First-principles data

With transition-state theory on optB88-vdW//r2SCAN+rVV10 (no better than guessing on published processes), we obtain for the initial uptake of isopropoxodimethylaluminium after the inhibitor acetic acid (100 Pa; a full layer wherever it stays) on bare W(110) vs. a-SiO2 (4.1 OH/nm²) (precursor pressure at the surface 10 Pa) (remark: r2SCAN+rVV10 missed its lab check on sticking probabilities; first steps on ideal surfaces, not a film's selectivity; one patch of a glass that a learned potential made; the limits are for a further step that takes 1 s or no time; the reference surface relaxed to a lower form; the slab has a lower form; this approach missed its lab check on selectivity; uptake on SiO2 may be too low; uptake on W(110) is rough) a lower bound on the base-10 logarithm of the uptake rate on W(110) relative to SiO2 at 150 °C of -24.1 and a maximum log10 ratio of uptake rates, W(110) over SiO2, at 150 °C (upper bound) of 1.3.